First-principles data

ordered Cs0.25Rb0.75I (Pm-3m)
functional: r²SCAN+rVV10
effective mass of electrons: 0.35 m0

3R-ZrCl2
functional: r²SCAN+rVV10
effective mass of electrons: 0.86 m0